DFT results

A P substitutional on N (PN) in Si2CN4 in #41 (at the 8b Wyckoff position with 1 C nearest neighbours, average distance 1.21 Å) was studied in HSE (remark: a charge may not be stable; the host's gap may be too narrow), where its transition level above valence band (+2/+1) equals 1.04 eV, its transition level below conduction band (+2/+1) equals 4.77 eV, its transition level above valence band (+1/0) equals 1.19 eV and its transition level below conduction band (+1/0) equals 4.62 eV.

Within one-shot HSE06 on r2SCAN+rVV10 orbitals and geometries, a wurtzite GaN (11-20) slab model (space group P63mc, 10 cation layers, no substrate) (-2% in-plane biaxial strain, unpassivated) (remark: not checked against measurements; the k-mesh can miss a band edge) is found to have an ionisation energy (mean of both faces) of 6.57 eV, an electron affinity (mean of both faces) of 3.49 eV and a calculated band gap (counting any surface states) of 3.08 eV.

Within PBE0-D3(BJ)//ωB97X-D3(BJ), the gas-phase dissociation BF3(NHMe2) → BF2(NHMe2) + F (remark: not checked against measurements) is found to have a bond dissociation energy at 0 K of 7.14 eV.

An O atom (bonded to 1 In, 1 Ga and 1 Zn at 1.87 to 2.09 Å) in InGaZnO4 quenched into the amorphous state at 3 K ps⁻¹ (quenched structure 7, no defects) was studied in LAK on r2SCAN geometries (remark: such values missed their lab check; a learned potential made the glass), where its quadrupole coupling C_Q of ¹⁷O equals 4.09 MHz.

Within PBEsol on rescaled r2SCAN geometries, He diffusing interstitially in TiN in #225 (remark: not checked against measurements) is found to have a migration barrier for diffusion in three dimensions (without zero-point energy) of 0.82 eV and a migration barrier for diffusion in three dimensions (with zero-point energy from r2SCAN) of 0.79 eV.

Within r2SCAN + SOC + Boltzmann transport with a constant mean free path, Zr7P4 in C2/m (r2SCAN structure, axes b < c < a) (remark: the same calculation in r2SCAN missed its lab check; the mean Hall coefficient's sign depends on the scattering that is assumed; so anisotropic that a polycrystal's value can lie far from the mean) is found to have an ordinary weak-field Hall coefficient at 295 K (negative if electron-like) (averaged over directions) of -0.593 ×10⁻¹⁰ m³/C.

Within r2SCAN+rVV10, the reaction O-[C3H9Si]* + HfCl4 → O-HfCl3* + [C3H9Si]Cl at a full inhibitor layer of (dimethylamino)trimethylsilane (bound by SiMe3(NMe2) + H* → SiC3H9* + C2H7N; 3.4 per nm²) on amorphous TiO2 with 4.1 OH per nm² (1.46 nm² cell) (remark: not checked against measurements; includes a rearrangement of the surface; one patch of a glass that a learned potential made) is found to have a reaction energy (from the separated reactants to the adsorbed products) of -1.29 eV.

Within r2SCAN+rVV10//rev-vdW-DF2, the reaction SiH(CH3)3* → SiH(CH3)2* + CH3* on Ru(0001) precovered with 11.8 Si per nm² (1.02 nm² cell) (remark: the same calculation in rev-vdW-DF2 missed its lab check on clean surfaces' barriers; the surface itself rearranges; the layer rearranges into a lower form than its reference; the barrier may be too high, as the path starts above the reactants' lowest state; counts from the reactant's rearranged layer; the top may be too high, as its layer is in a higher form than the reactant's) is found to have an activation barrier from the adsorbed reactant of 1.30 eV.

A Ga atom (bonded to 4 O at 1.83 to 1.87 Å) (the lower in coupling of 2 such) in amorphous In-Ga oxide (In:Ga = 1:1) (defect-free, quenched sample 3) was studied in LAK on r2SCAN geometries (remark: such values missed their lab check; a learned potential made the glass), where its quadrupole coupling C_Q of ⁷¹Ga equals -3.5 MHz.

one calcium atom on an unsupported 1H-MoS2 monolayer with two neighbouring sulfur vacancies on the upper side was studied in RPBE on r2SCAN+rVV10 geometries (remark: the same calculation in r2SCAN+rVV10 missed its lab check; a site away from the opening is lower), where its binding energy (at its deepest site, against the free atom, positive if bound) equals 3.21 eV and its energy relative to an adatom on the pristine sheet (at its deepest site) equals -2.46 eV.

the aqueous equilibrium [WO4]²⁻ + H3PO4 + H2O ⇌ [WO2(HPO4)(OH)2(H2O)]²⁻ (ligand, in any protonation state: phosphate) was studied in PBE0-D3(BJ)/SMD//B3LYP-D4 with no outer waters (remark: not checked against measurements, and ωB97M-V/SMD's mean absolute error on binding constants is 8.1 log units), where its log10 of the equilibrium constant at 25 °C equals 8.1.

Within ωB97M-V without VV10//ωB97X-D3(BJ), gaseous Au(PF3) (name: (trifluorophosphine)gold) (remark: not checked against measurements) is found to have a mean static electronic polarizability of 9.94 Å³.

outward hydrogen transport at the (100)-oriented copper surface (1.7 H/nm², most stable site at depth 2.15–4.3 Å → most stable subsurface site at depth ≤ 2.15 Å, no tunneling correction) was studied in BEEF-vdW + harmonic transition-state theory on rescaled rev-vdW-DF2 geometries and vibrations, where its log10 of the rate constant in s⁻¹ (200 °C) equals 8.5, its log10 of the rate constant in s⁻¹ (300 °C) equals 9.2 and its log10 of the rate constant in s⁻¹ (400 °C) equals 9.8.

A Si atom (bonded to 4 Si at 2.39 to 2.56 Å; 1.4 Å from the defect's centre; 1.0 Å into the Si from the interface) at an O vacancy (charge 0; 0.2 Å into the amorphous SiO2 from the interface) in a stack of (001)Si/SiO2 structure (model no. 2) was studied in HSE (remark: one small model of the interface), where its intrinsic-atomic-orbital (IAO) charge of Si (ground state) equals -0.07 e.

the gas-phase dissociation PhCOOH → C7H5O (SMILES O=[C]c1ccccc1) + OH (parent molecule: benzoic acid) was studied in PBE0-D3(BJ)//ωB97X-D3(BJ) (remark: not checked against measurements), where its bond dissociation energy at 0 K equals 4.61 eV.

Within PBEsol (partly with r2SCAN force constants) + T-matrix and Boltzmann transport, a Zn substitutional on In (ZnIn) in zincblende InAs (defect charge -1, carrier-phonon scattering not included) (remark: the same calculation in r2SCAN missed its lab check on dopants that give free carriers; the defect's scattering is probably a little low; the change in the bonds probably reaches beyond the atoms calculated; the host's gap nearly or wholly closes in this functional) is found to have a threshold defect concentration (lowering the lattice thermal conductivity at 300 K by 10%) of 5.2e+19 cm⁻³.